1. YZn(110) contact on Li3NbO4(110): r²SCAN+rVV10 with HSE06 band edges (remark: this method failed a lab check: a barrier's change between two metals on one substrate) n-type barrier height 0.63 eV, p-type barrier height 4.86 eV
2. Cr3C2(001) contact on RuS2(100): r²SCAN+rVV10 with HSE06 band edges (remark: this method failed a lab check: a barrier's change between two metals on one substrate) n-type barrier height 0.00 eV, p-type barrier height 1.74 eV
3. SiB3(010)/KSnAs(10-10) junction: r²SCAN+rVV10 with HSE06 band edges VBO (SiB3 − KSnAs) -1.63 eV, CBO (SiB3 − KSnAs) -0.30 eV
4. SiS2(100)/SrMg2N2(0001) junction: r²SCAN+rVV10 with HSE06 band edges VBO (SiS2 − SrMg2N2) -2.85 eV, CBO (SiS2 − SrMg2N2) -1.92 eV
5. NbC(100) grown on ThSiO4(110): r²SCAN+rVV10 (remark: this method failed a lab check: work of separation) ideal work of separation 1.05 J m-2
6. CoSi on ZnSe(110): DFT (r2SCAN) interface energy 1.96 J m-2
7. C2/m BaBiO3(001) on Fm-3m Rb2Te(111): r²SCAN+rVV10 with HSE06 band edges VBO (BaBiO3 − Rb2Te) 0.49 eV, CBO (BaBiO3 − Rb2Te) -1.44 eV
8. β-(AlxGa1−x)2O3 (x = 0.125)/β-Al0.75In0.5Ga0.75O3 heterostructure, pseudomorphic on β-Al0.75In0.5Ga0.75O3(001): a dielectric-dependent hybrid with spin–orbit coupling CBO (β-Al0.75In0.5Ga0.75O3 − β-Al0.25Ga1.75O3) -0.020 eV, calculated band gap E_g of β-Al0.25Ga1.75O3 4.954 eV, calculated band gap E_g of β-Al0.75In0.5Ga0.75O3 4.942 eV
9. Si0.5Ge0.5/Si0.25Ge0.75 on Si0.25Ge0.75(001): HSE06 with spin–orbit coupling CBO (Si0.25Ge0.75 − Si0.5Ge0.5) 0.258 eV, VBO (Si0.5Ge0.5 − Si0.25Ge0.75) -0.159 eV, calculated band gap E_g of Si0.5Ge0.5 0.826 eV, calculated band gap E_g of Si0.25Ge0.75 0.925 eV
10. Pt3Sn(111)/wurtzite-type ZnO(10−10): r²SCAN+rVV10 equilibrium interface separation d_eq 2.24 Å
11. monolayer WSeS stacked on monolayer Sb2Te3: r²SCAN+rVV10 with HSE06 band edges CBO (WSeS − Sb2Te3) 0.485 eV
12. ZrSi2(010) grown on AlGaN2(100) [wurtzite (11-20)]: r²SCAN+rVV10 (remark: this method failed a lab check: work of separation) ideal work of separation 3.16 J m-2
13. H interstitial at the NiGe(010)/Ge(001) interface, 1.55×10¹⁴ per cm²: hybrid DFT (HSE06) (remark: another sort of site lies lower; a coarse k-mesh; an idealized interface; the same calculation in r2SCAN failed its lab check) change in n-type Schottky barrier height (doped − undoped) -0.05 eV
14. Zr2InN(0001) grown on CaTe(100): r²SCAN+rVV10 (remark: this method failed a lab check: work of separation) ideal work of separation 1.38 J m-2
15. Fm-3m NiSi2(111) on Pbcn AlTaO4(010): r²SCAN+rVV10 (remark: this method failed a lab check: work of separation) ideal work of separation 0.95 J m-2
16. Zr3Cu4Si2 on c-BN(110): r²SCAN with HSE06 band edges (remark: this method failed its lab check) n-type barrier height 3.00 eV, p-type barrier height 2.79 eV
17. crystalline Ta3WC4/a-ZrO2 stack, interfacial oxygen 4.5 nm⁻²: DFT (r2SCAN) (remark: a learned potential made the glass) vacuum WF of the gate electrode with the dielectric removed 6.727 eV
18. monolayer MoxW1−xTe2 (x = 0.5) stacked on monolayer WSe2: HSE06 with r²SCAN's spin-orbit shift calculated band gap E_g of WSe2 1.720 eV, calculated band gap E_g of Mo0.5W0.5Te2 1.286 eV
19. nickel substitution for platinum at the PtSi(110)/Si(111) interface, 0.65×10¹⁴ per cm²: DFT (r2SCAN) (remark: an idealized interface; this method failed its lab check) segregation energy from bulk PtSi 0.12 eV, change in n-type Schottky barrier height (doped − undoped) 0.01 eV
20. AlAs(001) covered by IrSi: r²SCAN with HSE06 band edges (remark: this method failed a lab check: a barrier's change between two contacts on one III–V crystal; this method failed a lab check: a barrier's change between two nitrides or other such compounds on Si or Ge) n-type barrier height 1.01 eV, p-type barrier height 0.98 eV
21. PbSe(110) grown on Ba3SiO5(112): r²SCAN+rVV10 ideal work of separation 0.55 J m-2, smallest cross-interface atomic separation 2.26 Å, interfacial dipole shift 1.63 eV
22. BeTe(110)/Ge(110) junction, fit 2: r²SCAN+rVV10 with HSE06 band edges (remark: this method missed its lab check) VBO (BeTe − Ge) -1.05 eV, CBO (BeTe − Ge) 0.66 eV
23. Ag2SiO3(001) grown on Ag2O(110): r²SCAN+rVV10 ideal work of separation 1.66 J m-2, smallest cross-interface atomic separation 2.09 Å, interfacial dipole shift 0.63 eV
24. TaGe2 on GaN(000-1): r²SCAN with HSE06 band edges (remark: this method failed its lab check) n-type barrier height 0.63 eV, p-type barrier height 2.52 eV